First-principles data

We ran DFT-PBEsol on triclinic AgMgVSO3 (No. 1) and found that its mass per unit volume is 3.693 g/cm^3, its average nearest-neighbor distance is 1.901 angstrom, its lattice parameter a is 5.193 angstrom, its lattice constant b is 5.336 angstrom and its mean Mg-site bond distance (CN = 3) is 1.959 angstrom.

We ran DFT-r2SCAN on Pt3Ag (Cmmm) and found that its mass per unit volume is 18.44 g/cm^3, its average nearest-neighbor distance is 2.771 angstrom, its lattice parameter a is 5.597 angstrom, its lattice constant b is 8.048 angstrom, its unit cell dimension c is 2.771 angstrom and its mean Pt-site bond distance (CN = 12) is 2.805 angstrom.

When tetragonal LiZn2GaPb (No. 119) is calculated with DFT-r2SCAN, the mass per unit volume is 6.485 g/cm^3, the average nearest-neighbor distance is 2.702 angstrom, the lattice parameter a is 4.172 angstrom, the unit cell dimension c is 12.20 angstrom and the mean Pb-site bond distance (CN = 8) is 2.875 angstrom.

We ran DFT-r2SCAN on monoclinic Ag3Au2Sn (No. 5) and found that its mass per unit volume is 12.67 g/cm^3, its average nearest-neighbor distance is 2.912 angstrom, its lattice parameter a is 8.775 angstrom, its lattice constant b is 5.178 angstrom, its unit cell dimension c is 5.684 angstrom and its interaxial angle β in the conventional cell is 122.0 °.